Computed values

Within r2SCAN, K4HClBr2 [P2/m] (+2.25% biaxial strain in the (001) plane, other dimensions held) is found to have a minimum optical phonon frequency ω_min at the Γ point (imaginary modes negative) of 45.72 cm-1, a ⟨ε_∞⟩ of 2.391 and a directionally averaged long-wavelength refractive index of 1.546.
Within r2SCAN+rVV10, CaSn2Br6 [#166] is found to have a minimum optical phonon frequency ω_min at the Γ point (imaginary modes negative) of 15.90 cm-1.
Zr5Ru3 [#123] (uniaxial strain ε = -2.25% along [110]) was studied in HSE06, where its minimum optical phonon frequency ω_min at the Γ point (imaginary modes negative) equals 62.64 cm-1.
NiAu2 [I4/mmm] was studied in HSEsol, where its minimum optical phonon frequency ω_min at the Γ point (imaginary modes negative) equals 99.44 cm-1.
Within HISS, Mg2C3 [#12] (+1.5% biaxial strain parallel to (100)) is found to have a minimum optical phonon frequency ω_min at the Γ point (imaginary modes negative) of 224.7 cm-1.
Ti3Mo2Pt [P4/mmm] was studied in EAM (force field), where its minimum optical phonon frequency ω_min at the Γ point (imaginary modes negative) equals 93.27 cm-1.
NaBiTi2O6 [#44] was studied in r2SCAN (remark: doubtful: two programs disagree under PBEsol), where its minimum optical phonon frequency ω_min at the Γ point (imaginary modes negative) equals -70.94 cm-1.
ZrVP [I4/mmm] was studied in HSE06, where its minimum optical phonon frequency ω_min at the Γ point (imaginary modes negative) equals 150.0 cm-1.
Within MACE-MPA-0 (machine-learned potential), Zr4BN3 [Pm-3m] is found to have a minimum optical phonon frequency ω_min at the Γ point (imaginary modes negative) of 162.8 cm-1.
Within PET-OMat-S+D3(BJ) (machine-learned potential), Bi4Sb2S3 [#164] (+0.75% biaxial strain parallel to (0001)) is found to have a minimum optical phonon frequency ω_min at the Γ point (imaginary modes negative) of 22.73 cm-1.
Within HISS, KFe2IO6 [#146] is found to have a minimum optical phonon frequency ω_min at the Γ point (imaginary modes negative) of 96.06 cm-1.
Li4TiS4 [#121] was studied in HSE12s, where its minimum optical phonon frequency ω_min at the Γ point (imaginary modes negative) equals 120.5 cm-1.
Within r2SCAN, ZrRh2Ni [#123] is found to have a minimum optical phonon frequency ω_min at the Γ point (imaginary modes negative) of 153.7 cm-1.
Measurements on unstrained BaZrO3 (Pm-3m) find an electronic permittivity of 4. Within PBEsol, BaZrO3 [#140] (-1.5% biaxial strain parallel to (001)) is found to have a minimum optical phonon frequency ω_min at the Γ point (imaginary modes negative) of 79.76 cm-1, a ⟨ε_∞⟩ of 4.955, a directionally averaged long-wavelength refractive index of 2.226 and a Δn (n_e − n_o) of 0.013.
Within r2SCAN, ZnIn2SiO6 [#146] is found to have a minimum optical phonon frequency ω_min at the Γ point (imaginary modes negative) of 112.1 cm-1, a ⟨ε_∞⟩ of 4.072, a directionally averaged long-wavelength refractive index of 2.018 and a Δn (n_e − n_o) of -0.064.
Li2Mg [#63] was studied in PBEsol, where its minimum optical phonon frequency ω_min at the Γ point (imaginary modes negative) equals 58.69 cm-1.
BaTiF6 [Cmme] was studied in r2SCAN (remark: doubtful: two programs disagree under PBEsol), where its minimum optical phonon frequency ω_min at the Γ point (imaginary modes negative) equals -96.43 cm-1.
Pb6MgSe7 [I4/mmm] was studied in SevenNet-0 (machine-learned potential), where its minimum optical phonon frequency ω_min at the Γ point (imaginary modes negative) equals -92.90 cm-1.
Cd3ZnTe4 [Amm2] (-1.5% uniaxial strain along [100]) was studied in PBE0-1/3, where its minimum optical phonon frequency ω_min at the Γ point (imaginary modes negative) equals 31.87 cm-1.
Within r2SCAN, Hg2ZnSSe2 [P3m1] is found to have a minimum optical phonon frequency ω_min at the Γ point (imaginary modes negative) of 14.34 cm-1.
Within PBEsol, Co2Al2Si [P-3m1] (-1% uniaxial strain along [0001]) is found to have a minimum optical phonon frequency ω_min at the Γ point (imaginary modes negative) of 232.1 cm-1.
Within PBEsol, ordered Cu2ZnSiSe2.5S1.5 [#1] (applied [001]–[100] shear of +4.5%) is found to have a minimum optical phonon frequency ω_min at the Γ point (imaginary modes negative) of 51.42 cm-1.
V5Fe [Cmmm] was studied in MACE-MPA-0 (machine-learned potential), where its minimum optical phonon frequency ω_min at the Γ point (imaginary modes negative) equals 202.7 cm-1.
Within MACE-MPA-0 (machine-learned potential), In2Al2PSb3 [R3m] is found to have a minimum optical phonon frequency ω_min at the Γ point (imaginary modes negative) of 30.22 cm-1.
Within PBEsol, Sc2HfPt3 [#71] is found to have a minimum optical phonon frequency ω_min at the Γ point (imaginary modes negative) of 67.34 cm-1.
delafossite CuInO2 [R-3m] (+1.2% shear strain between [11-20] and [1-100]) was studied in HISS, where its minimum optical phonon frequency ω_min at the Γ point (imaginary modes negative) equals 128.5 cm-1.
Within PBEsol, V3B4 [#71] (+2% uniaxial deformation along [100], cell otherwise fixed) is found to have a minimum optical phonon frequency ω_min at the Γ point (imaginary modes negative) of 247.2 cm-1.
Al3BN2P2 [#115] (+0.8% biaxial strain parallel to (001)) was studied in LDA, where its minimum optical phonon frequency ω_min at the Γ point (imaginary modes negative) equals 172.4 cm-1.
Within PBEsol, LiBiS2 [#166] (+0.75% biaxial strain parallel to (0001)) is found to have a minimum optical phonon frequency ω_min at the Γ point (imaginary modes negative) of 86.91 cm-1.
ordered Hg0.2Zn0.8S0.2Te0.8 [#160] (+1% uniaxial deformation along [1-100], cell otherwise fixed) was studied in PBEsol, where its minimum optical phonon frequency ω_min at the Γ point (imaginary modes negative) equals 20.08 cm-1.
Within PBEsol, cuprite Cu2O (+2% biaxial strain parallel to (110)) is found to have a minimum optical phonon frequency ω_min at the Γ point (imaginary modes negative) of 63.19 cm-1.
Within MACE-MPA-0 (machine-learned potential), Nb3Mo3AgAl [#146] is found to have a minimum optical phonon frequency ω_min at the Γ point (imaginary modes negative) of 91.39 cm-1.